Calculated properties

Within r²SCAN+SOC, n-type conduction in triclinic CaB₄O₆F₂ (P1̄, triclinic) is found to have a maximum PF/τ at room temperature of 3.5 ×10¹⁰ W/(m K² s), a maximum PF/τ at 600 K of 9.6 ×10¹⁰ W/(m K² s) and a maximum PF/τ at 900 K of 17 ×10¹⁰ W/(m K² s). Within r2SCAN, monoclinic ZrYF₇ (P2₁, monoclinic) (remark: signs depend on the cell's orientation) is found to have an electronic contribution to the electro-optic coefficient r22 of 0.05 pm/V, an electronic contribution to the electro-optic coefficient r12 of -0.02 pm/V, an electronic contribution to the electro-optic coefficient r32 of 0.01 pm/V, an electronic contribution to the electro-optic coefficient r43 of 0.01 pm/V, an electronic contribution to the electro-optic coefficient r52 of 0.02 pm/V and an electronic contribution to the electro-optic coefficient r41 of 0.02 pm/V. ScPS4 (P-1) was studied in r²SCAN+rVV10, where its √⟨u²⟩ per Cartesian component for Sc at 298 K equals 0.113 Å, its √⟨u²⟩ per Cartesian component for P at 298 K equals 0.107 Å and its √⟨u²⟩ per Cartesian component for S at 298 K equals 0.119 Å. Within r2SCAN, monoclinic BiYSr₂O₆ (P2₁/c, monoclinic) is found to have a vibrational contribution to the free energy at 50 K of 52 meV atom⁻¹, a vibrational contribution to the free energy at 100 K of 50 meV atom⁻¹, a vibrational contribution to the free energy at 200 K of 38 meV atom⁻¹, a vibrational contribution to the free energy at 298 K of 17 meV atom⁻¹, a vibrational contribution to the free energy at 600 K of -86 meV atom⁻¹ and a vibrational contribution to the free energy at 1000 K of -280 meV atom⁻¹.